First-principles data

We ran r²SCAN + harmonic transition-state theory on migration of the I interstitial in TiAlN₂ (space group No. 141) (at rest I takes a site of N and pushes that atom out, in the slowest direction, along [001]) (remark: not checked against measurements; the small cell strains the interstitial, raising its energy; the small cell strains the saddle, raising its energy; one saddle of the network is mostly a move of host atoms, with an assumed prefactor; a lower path may have been missed; most of the impurity would be trapped at vacancies, so a measured diffusivity would be lower; reaching this path from the most stable site may cost more) and found that its log10 of the diffusivity in m²/s (100 °C) is -63.9, its log10 of the diffusivity in m²/s (400 °C) is -38.4, its log10 of the diffusivity in m²/s (800 °C) is -26.6, its activation energy of diffusion (Arrhenius slope at 400 °C) is 4.24 eV and its log10 of the diffusion prefactor D0 in m²/s (400 °C) is -6.7.

When migration of the B interstitial in cobalt disilicide (space group No. 225) (at rest B takes a site of Co and pushes that atom out) is calculated with r²SCAN + harmonic transition-state theory (remark: not checked against measurements; the lowest interstitial has a host atom off its site, which may take a high barrier to reach; in the undisturbed crystal it would dissolve less, bind to vacancies much more strongly and perhaps move faster; reaching this path from the most stable site may cost more), the log10 of the diffusivity in m²/s (100 °C) is -39.7, the log10 of the diffusivity in m²/s (400 °C) is -24.8, the log10 of the diffusivity in m²/s (800 °C) is -17.9, the activation energy of diffusion (Arrhenius slope at 400 °C) is 2.47 eV and the log10 of the diffusion prefactor D0 in m²/s (400 °C) is -6.3.

We ran r²SCAN + harmonic transition-state theory on migration of the Cl interstitial in titanium carbide (space group No. 225) (at rest Cl takes a site of C and pushes that atom out) (remark: not checked against measurements; the lowest interstitial has a host atom off its site, which may take a high barrier to reach; the small cell strains the saddle, raising its energy; a lower path may have been missed; most of the impurity would be trapped at vacancies, so a measured diffusivity would be lower) and found that its log10 of the diffusivity in m²/s (100 °C) is -87.1, its log10 of the diffusivity in m²/s (400 °C) is -51.2, its log10 of the diffusivity in m²/s (800 °C) is -34.5, its activation energy of diffusion (Arrhenius slope at 400 °C) is 5.97 eV and its log10 of the diffusion prefactor D0 in m²/s (400 °C) is -6.5.

We ran r²SCAN+rVV10 + harmonic transition-state theory on rescaled r²SCAN geometries and vibrations on migration of the Ar interstitial in dititanium nitride (space group No. 136) (in the fastest direction, along [001]) (remark: not checked against measurements; one saddle of the network is mostly a move of host atoms, with an assumed prefactor; in at least one functional the barrier is too small to resolve; rough, as the barrier is comparable to kT) and found that its log10 of the diffusivity in m²/s (100 °C) is -7.7, its log10 of the diffusivity in m²/s (400 °C) is -7.5, its log10 of the diffusivity in m²/s (800 °C) is -7.5, its activation energy of diffusion (Arrhenius slope at 400 °C) is 0.02 eV and its log10 of the diffusion prefactor D0 in m²/s (400 °C) is -7.4.

We ran r²SCAN+rVV10 + harmonic transition-state theory on rescaled r²SCAN geometries and vibrations on migration of the I interstitial in tantalum nitride (space group No. 187) (at rest I takes a site of N and pushes that atom out, in the fastest direction, within the (001) plane) (remark: not checked against measurements; the small cell strains the interstitial, raising its energy; the small cell strains the saddle, raising its energy; one saddle of the network is mostly a move of host atoms, with an assumed prefactor; a lower path may have been missed; most of the impurity would be trapped at vacancies, so a measured diffusivity would be lower) and found that its log10 of the diffusivity in m²/s (100 °C) is -86.5, its log10 of the diffusivity in m²/s (400 °C) is -51.0, its log10 of the diffusivity in m²/s (800 °C) is -34.5, its activation energy of diffusion (Arrhenius slope at 400 °C) is 5.90 eV and its log10 of the diffusion prefactor D0 in m²/s (400 °C) is -6.8.

We ran PBEsol + harmonic transition-state theory on rescaled r²SCAN geometries and vibrations on He migration by the interstitial mechanism in CoAl (space group Pm-3m) (remark: not checked against measurements; run without spin, though r2SCAN would give the crystal moments; the barrier differs much at the rougher settings that chose the path; most of the impurity would be trapped at vacancies, so a measured diffusivity would be lower) and found that its log10 of the diffusivity in m²/s (100 °C) is -10.4, its log10 of the diffusivity in m²/s (400 °C) is -8.4, its log10 of the diffusivity in m²/s (800 °C) is -7.5, its activation energy of diffusion (Arrhenius slope at 400 °C) is 0.33 eV and its log10 of the diffusion prefactor D0 in m²/s (400 °C) is -6.0.

When migration of the F interstitial in Ta₄N₅ (space group No. 87) (on the way F takes a site of N and pushes that atom out, in the slowest direction, within the (001) plane) is calculated with RPBE + harmonic transition-state theory on rescaled r²SCAN geometries and vibrations (remark: not checked against measurements; the barrier for three-dimensional diffusion is at rougher settings; one hop wasn't confirmed by a DFT saddle, so a barrier may be higher; most of the impurity would be trapped at vacancies, so a measured diffusivity would be lower), the log10 of the diffusivity in m²/s (100 °C) is -52.6, the log10 of the diffusivity in m²/s (400 °C) is -32.3, the log10 of the diffusivity in m²/s (800 °C) is -22.8, the activation energy of diffusion (Arrhenius slope at 400 °C) is 3.38 eV and the log10 of the diffusion prefactor D0 in m²/s (400 °C) is -7.0.

We ran PBEsol + harmonic transition-state theory on rescaled r²SCAN geometries and vibrations on one argon atom introduced into the amorphous Ru₅₀Ta₅₀ structure (mean over cells, no tunneling) (remark: not checked against measurements; a site's energy may be too low, if the glass itself settled; a most stable site has a host atom moved to another place, and a lower one may have been missed; the chain of hops may not join up in DFT; for H in metallic glasses such barriers are mostly above the measured ones; a learned potential made the glass; may be off by several orders of magnitude) and found that its log10 of the diffusivity in m²/s (25 °C) is -50.3, its log10 of the diffusivity in m²/s (100 °C) is -41.6 and its log10 of the diffusivity in m²/s (400 °C) is -26.1.

We ran RPBE + harmonic transition-state theory on rescaled r²SCAN geometries and vibrations on migration of the P interstitial in tantalum carbide (space group No. 225) (at rest P takes a site of C and pushes that atom out) (remark: not checked against measurements; the small cell strains the interstitial, raising its energy; the small cell strains the saddle, raising its energy; most of the impurity would be trapped at vacancies, so a measured diffusivity would be lower; reaching this path from the most stable site may cost more) and found that its log10 of the diffusivity in m²/s (100 °C) is -43.3, its log10 of the diffusivity in m²/s (400 °C) is -27.4, its log10 of the diffusivity in m²/s (800 °C) is -20.0, its activation energy of diffusion (Arrhenius slope at 400 °C) is 2.64 eV and its log10 of the diffusion prefactor D0 in m²/s (400 °C) is -7.6.

We ran PBEsol + harmonic transition-state theory on rescaled r²SCAN geometries and vibrations on migration of the Br interstitial in Ru₂Al₃ (space group No. 139) (in the fastest direction, within the (001) plane) (remark: not checked against measurements; the small cell strains the interstitial, raising its energy; the small cell strains the saddle, raising its energy; most of the impurity would be trapped at vacancies, so a measured diffusivity would be lower; reaching this path from the most stable site may cost more) and found that its log10 of the diffusivity in m²/s (100 °C) is -33.7, its log10 of the diffusivity in m²/s (400 °C) is -21.4, its log10 of the diffusivity in m²/s (800 °C) is -15.7, its activation energy of diffusion (Arrhenius slope at 400 °C) is 2.05 eV and its log10 of the diffusion prefactor D0 in m²/s (400 °C) is -6.1.

We ran RPBE + harmonic transition-state theory on rescaled r²SCAN geometries and vibrations on migration of the S interstitial in Ni₂Al₃ (space group No. 164) (at rest S takes a site of Ni and pushes that atom out, in the fastest direction, within the (001) plane) (remark: not checked against measurements; the lowest interstitial has a host atom off its site, which may take a high barrier to reach; in the undisturbed crystal it would dissolve less, bind to vacancies more strongly and perhaps move faster; one saddle of the network is mostly a move of host atoms, with an assumed prefactor; reaching this path from the most stable site may cost more) and found that its log10 of the diffusivity in m²/s (100 °C) is -17.6, its log10 of the diffusivity in m²/s (400 °C) is -12.6, its log10 of the diffusivity in m²/s (800 °C) is -10.3, its activation energy of diffusion (Arrhenius slope at 400 °C) is 0.82 eV and its log10 of the diffusion prefactor D0 in m²/s (400 °C) is -6.4.

We ran PBEsol + harmonic transition-state theory on rescaled r²SCAN geometries and vibrations on Ar migration by the interstitial mechanism in W (space group Im-3m) (remark: not checked against measurements; the small cell strains the interstitial, raising its energy; the small cell strains the saddle, raising its energy; most of the impurity would be trapped at vacancies, so a measured diffusivity would be lower) and found that its log10 of the diffusivity in m²/s (100 °C) is -10.8, its log10 of the diffusivity in m²/s (400 °C) is -9.2, its log10 of the diffusivity in m²/s (800 °C) is -8.4, its activation energy of diffusion (Arrhenius slope at 400 °C) is 0.27 eV and its log10 of the diffusion prefactor D0 in m²/s (400 °C) is -7.1.

We ran r²SCAN+rVV10 + harmonic transition-state theory on rescaled r²SCAN geometries and vibrations on migration of the H interstitial in tungsten disilicide (space group No. 139) (no tunneling, in the fastest direction, within the (001) plane) (remark: not checked against measurements) and found that its log10 of the diffusivity in m²/s (100 °C) is -10.7, its log10 of the diffusivity in m²/s (400 °C) is -8.6, its log10 of the diffusivity in m²/s (800 °C) is -7.7, its activation energy of diffusion (Arrhenius slope at 400 °C) is 0.35 eV and its log10 of the diffusion prefactor D0 in m²/s (400 °C) is -6.0.

We ran PBEsol + harmonic transition-state theory on rescaled r²SCAN geometries and vibrations on N migration by the interstitial mechanism in Ta2AlC (space group P63/mmc) (in the fastest direction, within the (001) plane) (remark: not checked against measurements; one saddle of the network is mostly a move of host atoms, with an assumed prefactor) and found that its log10 of the diffusivity in m²/s (100 °C) is -41.1, its log10 of the diffusivity in m²/s (400 °C) is -25.4, its log10 of the diffusivity in m²/s (800 °C) is -18.1, its activation energy of diffusion (Arrhenius slope at 400 °C) is 2.61 eV and its log10 of the diffusion prefactor D0 in m²/s (400 °C) is -5.8.